PBE0-D3(BJ) predicts that the gas-phase reaction Mg(allyl)2 → Mg(allyl) + allyl has a shortest Mg-C distance to the leaving ligand in the reactant of 2.221 Å, a longest Mg-C distance to the leaving ligand in the reactant of 2.309 Å, a total Wiberg-Mayer bond order to the leaving ligand of 0.38, a Bader charge on the leaving ligand in the reactant of -0.84 e and an electronic dissociation energy to unrelaxed fragments of 237 kJ/mol.